First-principles data

## Gd6CoTe2 in P-62m, hexagonal
MACE-MPA-0 (machine-learned potential) results
bulk modulus: 59 GPa

## Ca3PbH2 in Cmcm
HSE results
bulk modulus: 36 GPa